{"formula": "Cl substituting for Cu at the coincidence interface of Al-terminated θ-CuAl2(001) with Ti(0001)", "case": "substituting on the most open Cu site, one solute atom per 1.08 nm², matched at 3:15 surface cells, rotated by 15°, Ti strained by 0.1% and -3.6%", "xc": "r2SCAN", "remark": "not checked against measurements; an idealized interface, with no sites tried inside the Ti; the partner has distorted; may depend strongly on the coverage; the host has moments that may be an artifact; the interface was relaxed in a higher electronic state; the solute relaxes over 1 Å off that site", "segregation energy from its most stable form, off the lattice sites beside an empty Cu site, in bulk CuAl2 (negative if bound) [eV]": -1.97}